First-principles data

ZnO, (110)-cut slab, t ≈ 10 Å, outermost Zn atoms replaced with Cd by HSE06@PBE => VBM depth below vacuum 6.61 eV
wurtzite GaAs(112̄0) (P6₃mc), d_slab = 10.2 Å by r2SCAN => VBM depth below vacuum 5.36 eV [experiment: GaAs (F-43m): ionisation energy = 5.4 eV]